When Sn6Te4Se (C2) is calculated with DFT (r2SCAN), the theoretical density is 6.289 g/cc, the mean nearest-neighbor separation is 2.983 Å, the unit cell dimension a is 7.189 Å, the b-axis length is 13.87 Å, the lattice constant c is 7.524 Å and the angle β between the conventional lattice vectors a and c is 113.6 degrees.